Simulation summary

Compound  Space group  System  Theory  Remark  Result
In₃GaP₃Sb  R3m, no. 160  ε_[1-100] = -3%, uniaxial  r2SCAN meta-GGA  -  strain energy per atom 7.005 meV/atom; σ (uniaxial, tension positive) -2.781 GPa
GeSiO₄  Cmmm, no. 65  +1.6% biaxial strain parallel to (010)  rigid-ion Morse (force field)  -  strain energy per atom 9.470 meV/atom; avg. in-plane stress (+ = tension) 10.38 GPa
YScIn2N4  Pmm2  -1% uniaxial strain along [001]  PET-OMat-S+D3(BJ) (machine-learned potential)  -  strain energy per atom 1.169 meV/atom; σ (uniaxial, tension positive) -2.865 GPa
2H-MoTe₂  -  ε_[1-100] = -1.5%, uniaxial  r2SCAN+rVV10  -  strain energy per atom 2.219 meV/atom; σ (uniaxial, tension positive) -1.853 GPa
Ga2SeTe2  Imm2  +3% biaxial strain in the (001) plane  DFT-LDA  -  strain energy per atom 9.680 meV/atom; avg. in-plane stress (+ = tension) 1.833 GPa
Ca5VO6  C2/m  -1% uniaxial strain along [010]  MACE-MPA-0 (machine-learned potential)  not the ground state  strain energy per atom 0.762 meV/atom; σ (uniaxial, tension positive) -1.808 GPa
SnSTe  I212121  -2% uniaxial strain along [100]  r2SCAN+D3(BJ)+SOC  -  strain energy per atom 0.884 meV/atom; σ (uniaxial, tension positive) -0.421 GPa
Ag₄Al₃  Immm, no. 71  +2% biaxial strain parallel to (001)  EAM (force field)  doubtful: it relaxed to a cell whose proportions differ from the given one's by over 8%  strain energy per atom 5.771 meV/atom; avg. in-plane stress (+ = tension) 2.583 GPa
GaAlNP  R3m, no. 160  +1% biaxial strain parallel to (0001)  MACE-MPA-0 (machine-learned potential)  -  strain energy per atom 1.732 meV/atom; avg. in-plane stress (+ = tension) 1.728 GPa
wurtzite ZnS  P6₃mc, no. 186  strained +4.5% in shear between [0001] and [11-20]  WC  -  strain energy per atom 3.223 meV/atom; shearing stress 1.164 GPa
Fr5CuO2Te  P4/mmm  -1% biaxial strain in the (110) plane  DFT (PBEsol)  -  strain energy per atom 0.795 meV/atom; avg. in-plane stress (+ = tension) -0.334 GPa
AgAlS₂  R-3m, no. 166  -1% biaxial strain parallel to (0001)  WC  -  strain energy per atom 1.673 meV/atom; avg. in-plane stress (+ = tension) -1.413 GPa
NiSi₂  Fm-3m, no. 225  +1.2% biaxial strain parallel to (111)  GFN1-xTB (tight binding)  -  strain energy per atom 1.652 meV/atom; avg. in-plane stress (+ = tension) 1.353 GPa
NiAs-type BaO  -  -1% biaxial strain parallel to (10-10)  DFT (PBEsol)  -  strain energy per atom 1.846 meV/atom; avg. in-plane stress (+ = tension) -1.360 GPa
anatase TiO2  I41/amd  +1.5% uniaxial strain along [100]  r2SCAN meta-GGA  -  strain energy per atom 1.921 meV/atom; σ (uniaxial, tension positive) 3.614 GPa
Ga₂PbBr₆  R3, no. 146  -1.5% biaxial strain parallel to (0001)  r2SCAN+D3(BJ)  -  strain energy per atom 1.264 meV/atom; avg. in-plane stress (+ = tension) -0.426 GPa